DFT results

When the (001) surface plane of beta-zirconium monosilicide (space group Cmcm, #63) (9.4 Å thick layer) is calculated with GGA-PBEsol, the work function is 3.64 eV.
When the (001) surface of SnGe (space group Pmma) (6.3 Å film, hydrogen-capped) is calculated with PBE+D3(BJ), the electron affinity is 4.36 eV.